First-principles data

Calculations on an ultrathin sheet of WMoS₃Se in Pmc2₁, orthorhombic (N = 3 layers) with r2SCAN+D3(BJ)-ATM yield a cleavage energy of 0.35 J/m2.
With HSE06+D3, we obtain for a sheet of V2CdBr6 in C2/m (1 layer) (remark: not the ground state) a cleavage energy of 0.16 J/m2.
Calculations on an ultrathin sheet of SnZnSSe in R3m, rhombohedral (1L) with LDA yield a cleavage energy of 0.36 J/m2.
With BEEF-vdW, we obtain for an ultrathin sheet of UNI in P4/nmm, tetragonal (N = 2 layers) a cleavage energy of 0.19 J/m2.
Calculations on an ultrathin sheet of PdSnSe₄ (palladium tin selenide) in C2/m, monoclinic (N = 4 layers) with r2SCAN+D3(BJ) yield a cleavage energy of 0.45 J/m2.
Calculations on an ultrathin sheet of MnPSe₄ in C2/m, monoclinic (N = 2 layers) with rVV10 yield a cleavage energy of 0.45 J/m2.
Calculations on an ultrathin sheet of WMoS₂Se₂ in Pmc2₁, orthorhombic (1L) with rev-vdW-DF2 yield a cleavage energy of 0.35 J/m2.
Calculations on an ultrathin sheet of niobium oxide dibromide in C2, monoclinic (1L) with r2SCAN+D3(BJ)-ATM yield a cleavage energy of 0.20 J/m2.
Calculations on an ultrathin sheet of PbGe₂Br₆ in C2/m, monoclinic (N = 3 layers) with rVV10 yield a cleavage energy of 0.25 J/m2.
With r2SCAN+D3(BJ), we obtain for an ultrathin sheet of CdAt₂ in P3̄m1, trigonal (N = 3 layers) a cleavage energy of 0.22 J/m2.
With rVV10, we obtain for an ultrathin sheet of NaTaBr₆ (sodium tantalum bromide) in C2/m, monoclinic (N = 2 layers) a cleavage energy of 0.28 J/m2.
Calculations on an ultrathin sheet of InRhBr₆ (indium rhodium bromide) in C2, monoclinic (N = 2 layers) with HSE06+D3 yield a cleavage energy of 0.15 J/m2.
Calculations on an ultrathin sheet of silicon monotelluride in Cmc2₁, orthorhombic (N = 3 layers) with rVV10 yield a cleavage energy of 0.42 J/m2.
Calculations on an ultrathin sheet of indium monosulfide in R3̄m, rhombohedral (N = 3 layers) with r2SCAN+D3(BJ) yield a cleavage energy of 0.28 J/m2.
With r2SCAN+D3(BJ), we obtain for an ultrathin sheet of V₂Sn₃S₁₀ (vanadium tin sulfide) in C2/m, monoclinic (1L) a cleavage energy of 0.34 J/m2.
With rVV10, we obtain for an ultrathin sheet of Hf₂SSe₃ in Pmn2₁, orthorhombic (N = 2 layers) a cleavage energy of 0.37 J/m2.